Computed values

LDA predicts that Ca2TlN (space group #166) has a net magnetization of 0.00 μB per atom. r2SCAN+rVV10 gives BiTeCl (space group #59) a net magnetization of 0.00 μB per atom. r2SCAN gives Th2Zr3B10 (space group P6/mmm) a net magnetization of 0.00 μB per atom. r2SCAN+rVV10 gives ordered Mg0.5Cd0.5SnP2 (space group #82) a net magnetization of 0.00 μB per atom. r2SCAN predicts that Na2TeO4 (space group #55) has a net magnetization of 0.00 μB per atom. r2SCAN+rVV10 predicts that Sb2SiPO8Te(PO4) (space group #11) has a net magnetization of 0.00 μB per atom. HSE06+D3 predicts that AgNO2 (space group Imm2) has a net magnetization of 0.00 μB per atom. r2SCAN gives LiI3 (space group #84) a net magnetization of 0.00 μB per atom.